At the r²SCAN ΔSCF on r²SCAN+rVV10 geometries level, a surface Al atom (bonded to 3 O, and to Cl of the adsorbate; 0.2 Å below the adsorbate-free surface's top heavy atom) beside intact adsorbed SiMe3Cl on pristine surface of amorphous Al2O3 (areal coverage of 0.90 per square nanometer) (remark: its lab check passed, but had no case like this; one small patch, and a learned potential made the glass; at best metastable, as a reacted form is lower) shows an Al 2p3/2 binding energy shift relative to the substrate peak of -0.41 eV, an initial-state part of BE(Al 2p3/2) − BE(substrate Al 2p3/2) of -0.62 eV and a final-state contribution to the Al 2p3/2 core-level shift relative to the substrate peak of 0.21 eV. According to LAK on r²SCAN geometries, a Zn atom (bonded to 4 O; 3.48 Å from the defect) at interstitial H (charge -1; as a hydroxyl; nearest metals Ga at 2.4 Å, In at 2.7 Å, Ga at 3.0 Å, Ga at 3.3 Å and Ga at 3.4 Å) in non-crystalline In–Ga–Zn oxide with [In]:[Ga]:[Zn] = 1:4:1 (remark: such values missed their lab check; a learned potential made the glass; metals trap two of the electrons, and in HSE06 such forms are almost never as stable as charge +1; includes a lasting rearrangement of the glass) has a ⁶⁷Zn NMR quadrupolar coupling parameter C_Q of -29.6 MHz. According to optB88-vdW//rev-vdW-DF2, O2* → 2 O* on hfac-precovered Ru(0001) (1.3 hfac nm⁻²) (1.59 nm² cell, hfac: hexafluoroacetylacetonate) (remark: the same calculation in rev-vdW-DF2 missed its lab check on clean surfaces' barriers; an adsorbed state may be short-lived; it may split as it lands; no saddle was found on the path) has an E_a along the proposed path (from the adsorbed reactant) of 0.00 eV. According to DD-r²SCAN, the point defect Be_Al in AlN (total magnetic moment 1 μB for q = 0 and 0 μB for q = -1) (remark: such values missed their lab check) has an effective phonon frequency ħΩ for charge state 0 in the 0/-1 configuration coordinate diagram of 49 meV, an E(q = -1, R_eq of q = 0) − E(q = -1, R_eq of q = -1) of 1.35 eV, a Huang-Rhys parameter for charge state -1, from the relaxed geometry of charge state 0 of 20, an effective phonon frequency ħΩ for charge state -1 in the 0/-1 configuration coordinate diagram of 64 meV and a luminescence band width at 0 K for capture of an electron by the defect with charge 0 of 0.57 eV. According to r²SCAN ΔSCF on r²SCAN+rVV10 geometries, a C atom (bonded to 3 H and C; C-C 1.54 Å; one of 2 alike) of intact adsorbed AlEt3 on OH-terminated m-ZrO2(-111) (4.5 bridging OH nm⁻²) (areal coverage of 0.75 per square nanometer) (remark: not checked against measurements; a bond of the surface opens) has a ΔBE(C 1s) vs. C bonded to 3 H and C in AlEt3(g) of -1.26 eV, an initial-state contribution to the C 1s core-level shift relative to C bonded to 3 H and C in gaseous AlEt3 of -0.41 eV and a final-state relaxation contribution to the C 1s core-level binding-energy shift vs. gaseous AlEt3 (C bonded to 3 H and C) of -0.85 eV. At the LC-ωPBE-D3(BJ)/SMD//B3LYP-D4 level, Si-O bond breaking by H3PO4(aq) in SiGe modeled as a SiH(GeH3)2-OH cluster (3 extra explicit H2O, [etchant] = 1 M, direct route, no adduct) (remark: this method missed its lab check; the change with temperature is unreliable) shows a log10 of the per-bond transition state theory rate in s⁻¹ at 80 °C in 1 M etchant of 3.4 and a log10 of the per-bond transition state theory rate in s⁻¹ at 160 °C in 1 M etchant of 3.4. According to r²SCAN on r²SCAN+rVV10 geometries, a Mo atom (in ClMoO2; bonded to 2 O and Cl, and to N of the surface) of the adsorbed product of the step N-H* + MoO2Cl2 → N-MoO2Cl* + HCl on θ-TaN(0001), with a full layer of NH in the places of the next N (areal coverage of 1.12 per square nanometer) (remark: an idealized termination; the program warned about the relaxation's electronic state; the product may have lower forms) has a Mo Bader charge (ground state) of 2.42 e, an atoms-in-molecules (AIM) charge on Mo with the core vacancy present and its charge counted of 2.00 e and a change in adsorbate Bader electron population from the ground state to the core-hole state (overestimates electron transfer) of 1.08. At the RPBE//rev-vdW-DF2 level, the reaction O2* → 2 O* on Ir(211) precovered with 1.6 (EtCp) per nm² (1.82 nm² cell) (remark: no saddle was found on the path) shows a proposed-path E_max relative to infinitely separated product adsorbates of 2.84 eV and an E_max(proposed path) − E(gas-phase reactant) of -2.04 eV. According to HSE06, the point defect S_O in MgO (charge +1, spin 1/2, about D2h symmetry, nucleus: S with 6 Mg at 2.31 to 2.33 Å, part of the defect and with the most spin) (remark: the isotropic part lacks core polarization) has a ³³S principal hyperfine coupling constant of smallest magnitude of -49.7 MHz, a sulfur-33 hyperfine interaction principal value of second-largest magnitude of -50.1 MHz and a largest-magnitude principal component of A(³³S) of 117 MHz. According to HSE06, the O_i–Al_Zn center in InGaZnO4 (P2/m, No. 10) (cation-ordered structure, total magnetic moment 0 μB for q = +1 and 1 μB for q = 0, metastable configuration at q = +1) (remark: a lower electronic state was found; one charge is never the lowest (negative U); one vibration describes it poorly; from an extrapolated curve; such barriers missed their lab check, and real ones can be far lower) has a classical barrier to electron trapping by the defect in charge state +1, from configuration-coordinate curves of 0.55 eV, a Marcus-theory energy barrier to electron capture, initial charge +1 of 0.39 eV and a Marcus-theory energy barrier to hole capture, initial charge 0 of 0.12 eV. According to DD-RSH-CAM, the point defect Co_Y in rhombohedral YOF (remark: this method missed its lab check on levels) has a ZPL energy for electron capture by the 0 charge state of 5.02 eV, a lattice reorganization energy λ (e⁻ capture, initial q = 0) of 1.82 eV, an average phonon energy for electron capture in charge state 0 of 68 meV, a lower bound on the Huang–Rhys factor S for electron capture in charge state 0 of 26.7, a classical barrier for nonradiative electron capture in the 0 charge state of 1.40 eV and an emission peak energy for radiative electron capture in charge state 0 of 3.20 eV. At the r²SCAN level, the V_As–Be_Al center in AlAs (charge 0, C3v symmetry, local vibrational mode: the highest of 2, 2-fold degenerate) shows a vibrational frequency in the harmonic approximation of 550 cm-1 and an ω_harm (64-site cell, 1 k-point) of 556 cm-1.